Calculated properties

Formula & Space group & Case & Functional & Remark & Result \\
\hline
bare (101) face of anatase-phase TiO2 & - & reaction Ta(NMe2)5 → Ta(NMe2)4* + NMe2* (dissociative adsorption), periodic surface cell, 1.16 nm² & r2SCAN+rVV10 & not checked against measurements & adsorption energy of the reactant before it reacts (negative values mean binding) -1.52 eV; product energy referenced to the separated reactants -1.58 eV; reaction energy for the lowest-energy site found, from separated reactants to product -2.68 eV \\
amorphous gallium-zinc oxide (1:5 Ga:Zn) & - & Zn atom (bonded to 4 O; to 5 O without the defect; 2.37 Å from the defect) at an O vacancy holding one H (charge -1; as H on metal; the missing O was bonded to 4 Zn; nearest metals Zn at 1.6 Å, Zn at 1.8 Å, Zn at 1.8 Å, Zn at 2.5 Å and Zn at 3.4 Å) & HSE06 on r2SCAN geometries & such values missed their lab check; a learned potential made the glass; metals trap two of the electrons, and in HSE06 such forms are almost never as stable as charge +1; the sign means little, as η is near 1 & ⁶⁷Zn quadrupole coupling constant (C_Q) -20.6 MHz \\
reaction N2H4* → 2 NH2* on Ru(10-15) precovered with 1.8 PhEt per nm² & - & 1.69 nm² cell, PhEt: ethylbenzene & r2SCAN+rVV10//rev-vdW-DF2 & not checked against measurements & reaction energy E_rxn, non-interacting separate adsorbates -2.79 eV \\
OH-terminated m-ZrO2(-111) (4.5 bridging OH nm⁻²) & - & surface O atom (bonded to H and 2 Zr, and to Si of the adsorbate; 0.2 Å above the adsorbate-free surface's top heavy atom) beside intact adsorbed trisilylamine, adsorbate coverage of 0.75 per nm² & r2SCAN on r2SCAN+rVV10 geometries & - & ground-state QTAIM charge of O -1.41 e; O Bader charge (core-hole state, incl. hole charge) -0.87 e \\
AlN & - & (Y_Al–Zn_Al) defect complex, lowest-energy configuration for each charge state & HSE06 & not checked against measurements & formation energy relative to the unstrained crystal at -1.5% hydrostatic volume strain, charge -1, Fermi energy at the valence band edge 328 meV; formation energy relative to the unstrained crystal at +1.5% hydrostatic volume strain, charge -1, Fermi energy at the valence band edge -323 meV; formation enthalpy change of the defect in charge state -1 with -2% equibiaxial strain in the (001) plane, Fermi energy at the valence-band edge 920 meV; formation enthalpy change of the defect in charge state -1 with +2% equibiaxial strain in the (001) plane, Fermi energy at the valence-band edge -963 meV; change in defect formation energy at -1% strain under uniaxial stress along [100] for charge state -1, most favorable orientation, Fermi level at the VBM 163 meV; change in defect formation energy at +1% strain under uniaxial stress along [100] for charge state -1, most favorable orientation, Fermi level at the VBM -178 meV \\
cubic SiC (3C, F-43m) with 3.12% of the carbon atoms replaced by manganese (1.5×10²¹ cm⁻³) & - & periodic array of neutral dopants, at the undoped r2SCAN lattice, site symmetry m, no spin-orbit coupling & r²SCAN & not checked against measurements; another form is close in energy, and other methods may prefer it; the valence band edge is ill-defined & calculated mean energy of the lowest minority-spin Mn d level in the gap (above the valence band edge) 0.23 eV; calculated bottom of the lowest minority-spin Mn d level in the gap (above the valence band edge) 0.030 eV; calculated top of the lowest minority-spin Mn d level in the gap (above the valence band edge) 0.400 eV; filling of the lowest minority-spin Mn d level in the gap 100 %; share on Mn of the lowest minority-spin Mn d level in the gap 51 % \\
HfO2:Sc (Pca2₁, 6.25% cation-site substitution, 1.56% of O sites vacant for charge balance) & - & in-plane lattice fixed to the polar phase's (111) plane at -3% biaxial strain, most stable orientation of this phase, one Hf30Sc2O63 special quasirandom structure & r²SCAN & not checked against measurements & calculated VBM–CBM gap (counting any defect levels) 3.93 eV \\
HfZrO4 & Pc, #7 & (F_O–Y_Zr) defect complex, polar orthorhombic phase, Hf and Zr in alternate (001) planes, charge +1, spin 1/2, on the O site with 1 Hf and 2 Zr at a mean 2.11 Å, about C1 symmetry, nucleus: Hf with 7 O at 2.04 to 2.22 Å, 2.17 Å from the atom with the most spin & DD-PBE0 on HSE06 geometries & a lower, rearranged state exists; the isotropic part lacks core polarization & isotropic hyperfine coupling constant of ¹⁷⁷Hf -19.5 MHz; ¹⁷⁷Hf dipolar HFC A_dip (A∥ = A_iso + 2A_dip) -0.66 MHz \\
B at the Σ17 (530)[001] symmetric tilt grain boundary in bcc W & - & one solute atom per 0.88 nm² & r²SCAN & this method missed its lab check & ΔE_seg for the lowest-energy segregation site, bulk W interstitial reference (negative = attractive) -3.97 eV \\
substitutional Ti on the Al sublattice at the Σ9 (221)/[1-10] STGB in CsCl-type RuAl & - & substitutional at the most open Al site, one solute per 0.80 nm² & r²SCAN & not checked against measurements & segregation energy E_seg (zero: solute substituting in bulk RuAl, negative: bound) 0.05 eV \\
zinc-blende ZnSe & F-43m & Bi on Zn's site & HSE06 & - & emission bandwidth at 300 K for hole capture by a center of charge 0 0.41 eV \\
am-HfO2 with a surface F concentration of 6.7 at./nm² & - & surface Hf atom (bonded to 5 O and F, and to F of the adsorbate; 3.3 Å below the adsorbate-free surface's top heavy atom) beside intact adsorbed MoF6, adsorbate coverage of 0.84 per nm² & PBEsol ΔSCF on r2SCAN+rVV10 geometries & its lab check passed, but had no case like this; one small patch, and a learned potential made the glass; the surface is metastable, as it has a lower form; its calibration, in a metal, may not carry over; a bond of the surface opens; less sure for a transition metal in a compound & Hf 4f7/2 BE (vs. E_vac of the adsorbate-free surface, one-point calibration to experiment) 22.03 eV \\
MgAl2O4 spinel & Fd-3m, #227 & point defect S_O & HSE06 & the host's gap may be too narrow & (+4/+2) transition level above the valence band 1.21 eV; (+4/+2) transition level below the conduction band 5.97 eV; (+2/0) transition level above the valence band 1.55 eV; (+2/0) transition level below the conduction band 5.63 eV \\
β-Si3N4(0001) with surface densities of 6.0 nm⁻² for OH and 6.0 nm⁻² for NH & - & band of the bend of OH bonded to Si (3 modes per cell) at the reacting site before the step O-H* + HfCl4 → O-HfCl3* + HCl, supercell cross-section 1.5 nm² & HSE06-D3(BJ) & such values missed their lab check in r2SCAN+rVV10 & intensity-weighted mean harmonic frequency 1003 cm^-1 \\
bimolecular gas-phase abstraction step H + CoH(PF3)4 → Co(PF3)4 + H2 & - & - & ωB97M-V//ωB97X-D3(BJ) & this method missed its lab check on activation energies; part of the path wasn't followed, so the barrier may be higher & 298 K activation enthalpy for the doublet channel measured from the separated-reactant asymptote -79.4 kJ/mol \\
tetragonal rutile SnO2 & - & point defect Sc_Sn, total magnetic moment 1 μB for q = 0 and 0 μB for q = -1 & HISS & the carrier changes its orbital on the way; from an extrapolated curve; such barriers missed their lab check, and real ones can be far lower & hole capture barrier E_b (classical, CCD, initial charge state q = -1) 0.00 eV \\
hexagonal BN & - & (O_N–Vac_B) defect complex, at the measured lattice, charge 0, spin 1, about C2v symmetry, nucleus: B with 3 N at 1.44 to 1.45 Å, 3.7 Å from the atom with the most spin, mean of 2 alike, the higher in isotropic coupling's size of 2 such & HSE06 & in a test radical the isotropic part was over 25% off the all-electron value & boron-11 hyperfine tensor eigenvalue closest to zero 3.72 MHz; ¹¹B principal hyperfine component A_2 (intermediate in magnitude) 3.99 MHz; ¹¹B hyperfine tensor eigenvalue of largest magnitude 6.08 MHz; part of the ¹¹B hyperfine constant a_iso due to core-electron spin polarization -0.31 MHz \\
Cd-substituted InSb (F-43m, 6.25% Cd occupancy on the In site, 9.0×10²⁰ cm⁻³) & - & neutral dopant repeated periodically, cell clamped at the dopant-free r2SCAN+rVV10 lattice, SO coupling ignored & LAK on r2SCAN geometries & the same calculation in HSE06 missed its lab check & calculated ΔE_g (undoped host, same hole density, jellium background) -0.004 eV; optical bandgap increase of the undoped host with as many holes in a homogeneous neutralizing background 0.595 eV; optical effective mass of the undoped host with the same number of holes in a jellium background 0.408 m0; ħω_p (unscreened, undoped host with jellium background, equal hole density) 1.75 eV \\
the aqueous cleavage of the Zr-N bond of ZrF3-NHZr(OH)3 (a cluster model of the oxidised surface of a nitride of Zr) by OH⁻ & - & 3 further explicit waters, etchant at 1 mol/L, hydrolysis & r2SCAN-D4/SMD//B3LYP-D4 & this method missed its lab check; includes the metal's uptake of water; the metal may hold too few waters; forms with a further bridge, which can be much lower, were left out & relative Gibbs energy of the pre-reactive complex (25 °C, separated reactants as zero) -216.2 kJ/mol \\
gas-phase ligand-exchange reaction ScH2Br + SiH4 → ScH3 + SiH3Br & - & - & collision-limit rate theory on r2SCAN-D4//ωB97X-D3(BJ) & not checked against measurements; no saddle was found, and the real rate may be far lower & log10 of the upper-bound bimolecular rate constant in cm³/(molecule·s) at 100 °C (high-pressure limit) -31.0; log10 of the upper-bound bimolecular rate constant in cm³/(molecule·s) at 200 °C (high-pressure limit) -26.4; log10 of the upper-bound bimolecular rate constant in cm³/(molecule·s) at 300 °C (high-pressure limit) -23.4; log10 of the upper-bound bimolecular rate constant in cm³/(molecule·s) at 400 °C (high-pressure limit) -21.3 \\
(CH3)3CNH2* → CH3C(CH2)(CH3)NH2* + H* step on an Rh(111) slab with 2.5 Me-amd per nm² already adsorbed & - & 1.57 nm² cell, Me-amd: N,N'-dimethylacetamidinate & harmonic transition-state theory on rev-vdW-DF2 & this method missed its lab check on clean surfaces' barriers; any barrier to entering the layer is left out; may be too fast, as any rise to the separated fragments isn't counted & log10 of the reactive sticking probability at 300 °C, assuming no blocking by the layer -2.1 \\
zincblende BP & - & point defect Ni_i, q = +1, S = 1/2, n_def = 1 × 10²⁰ cm⁻³, no scattering by free electrons or holes & r2SCAN + T-matrix and Boltzmann transport & this method missed its lab check on dopants that give free carriers; leaves out scattering by the defect's spin or reorientation; sensitive to a small gap between the defect's levels & mode-averaged phonon-defect scattering rate at 1.5 THz with only the interatomic force constants (IFCs) perturbed 0.15 ns⁻¹; mode-averaged phonon-defect scattering rate at 2 THz with only the interatomic force constants (IFCs) perturbed 0.50 ns⁻¹; mode-averaged phonon-defect scattering rate at 3 THz with only the interatomic force constants (IFCs) perturbed 2.9 ns⁻¹; mode-averaged phonon-defect scattering rate at 4 THz with only the interatomic force constants (IFCs) perturbed 12 ns⁻¹; mode-averaged phonon-defect scattering rate at 6 THz with only the interatomic force constants (IFCs) perturbed 85 ns⁻¹; mode-averaged phonon-defect scattering rate at 8 THz with only the interatomic force constants (IFCs) perturbed 82 ns⁻¹ \\
F-terminated diamond(100)-(2×1) with one F per dimer atom & - & etch step (*C)2(*CF)CF + F(g) → (*C)(*CF)CF2 + *C• (F• breaking the C-C back bond), 1.01 nm^2 surface supercell & r2SCAN+rVV10 & this method missed its lab check on barriers; semilocal DFT tends to lower or remove radicals' barriers & energy barrier from the adsorbed state 2.67 eV; transition-state energy relative to the separated reactants 2.58 eV; activation barrier in the reverse direction 1.09 eV \\
GaAs & - & (Ga_As–N_As) defect complex, charge 0, spin 1, about Cs symmetry, nucleus: Ga with 3 As at 2.44 to 2.45 Å and 1 Ga at 2.59 Å, 2.59 Å from the atom with the most spin, mean of 2 alike & r2SCAN on HSE06 geometries & the ground state is unsure & Voronoi atomic spin population ρ 0.224 electrons \\